Computed values

Crystal  Space group  Theory  Formation enthalpy [eV/atom]
SrTi2O5  C2  DFT (r2SCAN)  -3.39
Hf3CSb  Pm-3m  DFT (r2SCAN)  -0.39